DFT results

1. bare Ir(111), intact adsorbed SiCl2, coverage 0.98 per nm²: r²SCAN on r²SCAN+rVV10 geometries (remark: at best metastable, as a reacted form is lower) work function after adsorption 5.45 eV
2. bare TiSi2 (001) substrate (C54 phase), intact adsorbed CH3F, coverage 0.64 per nm²: r²SCAN on r²SCAN+rVV10 geometries (remark: the thin slab distorts; the surface is metastable, as it has a lower form) work function after adsorption 3.27 eV